Calculations on HfCu4Zn5 [P4/mmm] with DFT-r2SCAN yield a formation energy of -0.12 eV/atom.
Calculations on RbY5Se8 [C2/m] with r²SCAN+rVV10 yield a formation energy of -2.13 eV/atom.
Calculations on TlCu(SO4)(OH) [P2_1/m] with r²SCAN+U+rVV10 yield a formation energy of -1.29 eV/atom.
Calculations on Pb3In2Cl8 [C2/m] with r²SCAN+rVV10 yield a formation energy of -1.22 eV/atom.
Calculations on Zr4GaC2Sb [P-6m2] with DFT-r2SCAN yield a formation energy of -0.86 eV/atom.
Calculations on Na2ZrGeS5 [Cmc2_1] with DFT-r2SCAN yield a formation energy of -1.23 eV/atom.
With DFT-r2SCAN, we obtain for RaAg4S3 [Cmcm] a formation energy of -0.67 eV/atom.
Calculations on Ba3Ag2Al4 [C2/m] with DFT-r2SCAN yield a formation energy of -0.24 eV/atom.
Calculations on SrCaMg [Pnma] with DFT-r2SCAN yield a formation energy of -0.02 eV/atom.
With DFT-r2SCAN, we obtain for ErCu(TeO3)2Cl [P2_1/c] a formation energy of -1.74 eV/atom.
Calculations on IrInSn3 [Pmma] with DFT-r2SCAN yield a formation energy of -0.12 eV/atom.
Calculations on Tl3La2YS6 [C2/m] with r²SCAN+rVV10 yield a formation energy of -1.73 eV/atom.
Calculations on Zr2CuAl [Amm2] with DFT-r2SCAN yield a formation energy of -0.29 eV/atom.
Calculations on MoNi9Ga2 [P4/mmm] with DFT-r2SCAN yield a formation energy of -0.21 eV/atom.
With DFT-r2SCAN, we obtain for ordered Mg0.75Hg0.25 [P6_3/mmc] a formation energy of -0.15 eV/atom. In experiments on Mg3Hg (phase not stated), the formation enthalpy is -84.5 kJ/mol (298 K, Knudsen effusion mass spectrometry).
With r²SCAN+rVV10, we obtain for C4H11NO3S [P2_1/c] a formation energy of -0.51 eV/atom.